Calculated properties

Within r²SCAN, Al5LaSc4 [P4/mmm, #123] is found to have a mean Bader basin volume (La) of 24.4 Å³, a mean Bader basin volume (Sc) of 12.8 Å³ and a mean Bader basin volume (Al) of 26.4 Å³.
Within r2SCAN shifted to the HSE06 gap, tripotassium hexafluorocuprate (K3CuF6) [P-1, #2] is found to have a refractive index at long wavelengths of 1.48, an electronic permittivity of 2.19, a refractive index at 589 nm of 1.50, a birefringence at long wavelengths of 0.005, a birefringence at 589 nm of 0.006 and a Abbe number of 32.
Within r²SCAN, AgCa4Pt3 [Pmm2, #25] is found to have an absorption of a small sphere in water (400 to 700 nm) of 19 μm²/μm³ and an absorption of a small sphere in water (700 to 1350 nm) of 5.7 μm²/μm³.
Al8Au4CaSi [I4/mmm, #139] was studied in r²SCAN, where its mean interband ε2 from 800 to 2500 nm equals 38.
C2O6SrTl [C2/c, #15] was studied in r²SCAN, where its interband ε2 (3 eV) equals 1.3 and its interband ε2 (5 eV) equals 1.0.
Within r²SCAN, ordered Ti2Ga2.5Al0.5 [P4/m, #83] is found to have an interband ε2 (0.5 eV) of 55, an interband ε2 (0.75 eV) of 35, an interband ε2 (1 eV) of 29, an interband ε2 (1.25 eV) of 27, an interband ε2 (1.5 eV) of 24 and an interband ε2 (2 eV) of 20.
Within r²SCAN, Ba3Ga4Ni4 [I-43m, #217] is found to have an electrons per atom (filled shells, Ga 4p) of 2.6 and a band centre from the Fermi level (filled shells, Ga 4p) of -2.09 eV.
ScTi2Ta [P4/mmm] was studied in r²SCAN, where its states at the Fermi level per eV per atom of its element (Sc 3d) equals 0.82, its states at the Fermi level per eV per atom of its element (Ti 3d) equals 1.12 and its states at the Fermi level per eV per atom of its element (Ta 5d) equals 0.47.
AgF4Mn [I41md, #109] was studied in r2SCAN+U, where its other spins edge below the valence band top equals 0.35 eV and its other spins edge above the conduction band bottom equals 1.80 eV.
Within r2SCAN+rVV10, C12H12ClNO5 [P21, #4] is found to have a nearest neighbours (H–O) of 0.98 Å, a nearest neighbours (H–N) of 1.03 Å, a nearest neighbours (C–H) of 1.08 Å, a nearest neighbours (C–O) of 1.21 Å, a nearest neighbours (C–C) of 1.39 Å and a nearest neighbours (C–Cl) of 1.74 Å.
Within r²SCAN, Rh2SnZn [P4/mmm, #123] is found to have an electrons per atom (filled shells, Sn 5p) of 2.7 and a band centre from the Fermi level (filled shells, Sn 5p) of -4.66 eV.
Within r2SCAN+rVV10, As2K3Lu [Ibam, #72] is found to have an electron density of states mass of 0.34 m_e, an effective density of conduction states at 300 K of 4.9e+18 per cm³, a distance to the next conduction band of 0.82 eV, a hole mass of 1.3 m_e, a hole density of states mass of 2.2 m_e and an effective density of valence states at 300 K of 8e+19 per cm³.
As2BiPd8 [P-1, #2] was studied in r²SCAN, where its volume equals 16.2 Å³ per atom.
Within r²SCAN, In4IrLa2Ru [Amm2, #38] is found to have a plasma frequency of 3.35 eV, a rms Fermi velocity of 5.09 ×10⁵ m/s, a resistivity times mean free path of 23.9 ×10⁻¹⁶ Ω m², a lowest plasma frequency of 2.98 eV, a highest plasma frequency of 3.78 eV and a resistivity times mean free path along best axis of 19.2 ×10⁻¹⁶ Ω m².
AsCuS4Sn [Imma, #74] was studied in r²SCAN, where its nearest neighbours (Cu–S) equals 2.28 Å, its nearest neighbours (Sn–S) equals 2.56 Å and its nearest neighbours (As–S) equals 2.58 Å.
LaPt6Ge3Si [P-6m2] was studied in r²SCAN, where its unscreened plasma energy of free electrons equals 2.81 eV, its least unscreened plasma energy over polarisations equals 2.47 eV, its lowest plasmon equals 16.75 eV, its sunlight absorbed by an opaque piece equals 47 %, its daylight through a 10 nm film equals 28 % and its width of hyperbolic range equals 0.00 eV.
Br4CuK2 [P4/mmm, #123] was studied in r2SCAN+rVV10, where its net magnetic moment equals 0.00 μB per atom.
Within r²SCAN, CoMnNb [Imma, #74] is found to have an interband ε2 (0.5 eV) of 87, an interband ε2 (0.75 eV) of 51, an interband ε2 (1 eV) of 39, an interband ε2 (1.25 eV) of 44, an interband ε2 (1.5 eV) of 41 and an interband ε2 (2 eV) of 31.
Within r²SCAN, Ag5Pd6Pt [Immm, #71] is found to have a colour CIELAB (L*) of 82, a colour CIELAB (a*) of 0.00, a colour CIELAB (b*) of 6 and a colour CIELAB (C*) of 6.
Cl5Cs2ORh [Cmcm, #63] was studied in r2SCAN+rVV10 shifted to the HSE06 gap, where its refractive index at 589 nm (along a) equals 2.04, its refractive index at 589 nm (along b) equals 2.18 and its refractive index at 589 nm (along c) equals 2.06.
Within r²SCAN, Nb2O4Sr [Pbcm, #57] is found to have an electrons per atom (filled shells, Nb 4d) of 3.3, a band centre from the valence band top (filled shells, Nb 4d) of -3.78 eV, an electrons per atom (filled shells, O 2p) of 5.0 and a band centre from the valence band top (filled shells, O 2p) of -5.62 eV.
Within r²SCAN, GaIrMnTi [I-4m2, #119] is found to have a mean spins with what they induce (Mn) of 4.08 μB.
Cl8Fr2Mn3 [C2/m, #12] was studied in r2SCAN+U+rVV10, where its electron mass (along b) equals 0.41 m_e, its electron mass (at 2° from [10−1]) equals 0.48 m_e and its electron mass (at 20° from the normal to the ab plane) equals 0.50 m_e.
Ag2Cl8CsTc [P-1, #2] was studied in r2SCAN+rVV10, where its computed least direct gap equals 0.11 eV.
Within r2SCAN+rVV10 shifted to the HSE06 gap, Br6K3Tl [P21/c, #14] is found to have an onset of direct absorption at 1 per μm of 3.00 eV, a computed onset above band gap of 0.09 eV, an onset of direct absorption at 10 per μm of 3.12 eV, a direct absorption at 589 nm of 0.00 per μm and an efficiency of an ideal solar cell 0.5 μm thick by direct absorption of 4.5 %.
Within r²SCAN, ordered Zr2.5Ti2.5Ge3 [Amm2, #38] is found to have a formation energy of -0.84 eV per atom.
Within r²SCAN, Al2GeSc [I4/mmm, #139] is found to have a volume of 17.3 Å³ per atom.
CaSnSe2F [P4/nmm] was studied in r2SCAN+rVV10, where its mean Bader basin volume (Ca) equals 12.4 Å³, its mean Bader basin volume (Sn) equals 21.1 Å³, its mean Bader basin volume (Se) equals 32.4 Å³ and its mean Bader basin volume (F) equals 12.7 Å³.
Within r²SCAN, KY(CN2)2 [Pbcn] is found to have an electrons per atom (filled shells, N 2p) of 4.0 and a band centre from the valence band top (filled shells, N 2p) of -2.73 eV.
CF3Na2O3Y [Pbca, #61] was studied in r²SCAN, where its electron density of states mass equals 0.74 m_e, its effective density of conduction states at 300 K equals 1.6e+19 per cm³, its distance to the next conduction band equals 0.29 eV, its hole mass equals 37 m_e, its hole density of states mass equals 16 m_e and its effective density of valence states at 300 K equals 1.5e+21 per cm³.
Within r2SCAN+rVV10, RbPbTbBr6 [P-31c] is found to have a distance to the next valence band of 0.00 eV.
Within r²SCAN, Ge3Sc [Cmcm, #63] is found to have an interband ε2 (0.5 eV) of 69, an interband ε2 (0.75 eV) of 45, an interband ε2 (1 eV) of 39, an interband ε2 (1.25 eV) of 37, an interband ε2 (1.5 eV) of 37 and an interband ε2 (2 eV) of 26.